{"formula": "anion fragmentation (PH2(SiH3)⁻ → PH2 + SiH3⁻, gas phase)", "xc": "ωB97M-V//ωB97X-D3(BJ)", "remark": "not checked against measurements; the ion is at best metastable", "dissociation energy at 0 K [eV]": 0.99}
{"formula": "the gas-phase dissociation C2F3Cl⁻ → CFClCF + F⁻", "case": "parent molecule: chlorotrifluoroethylene", "xc": "ωB97M-V//ωB97X-D3(BJ)", "remark": "not checked against measurements", "dissociation energy at 0 K [eV]": 2.36}
{"formula": "the gas-phase dissociation ZrCl(OMe)2⁺ → Zr(OMe)2⁺ + Cl", "xc": "ωB97M-V//ωB97X-D3(BJ)", "remark": "not checked against measurements", "dissociation energy at 0 K [eV]": 4.73}
{"formula": "the gas-phase dissociation Ta(NtBu)(NEt2)3⁺ → Ta(NEt2)3⁺ + NtBu", "xc": "ωB97M-V//ωB97X-D3(BJ)", "remark": "not checked against measurements", "dissociation energy at 0 K [eV]": 4.02}